First-principles data

Within r²SCAN, ScZr2FeCu2Al3 [Amm2] is found to have a net moment of 0.00 μB per atom.